According to PW91, Sr2PbMgNb2O9 in #164 (remark: doubtful: it includes the strain energy of another functional's geometry) has an energy of mixing from Sr3MgNb2O9 and Pb3MgNb2O9 in the P-3m1 structure of 0.953 meV/atom.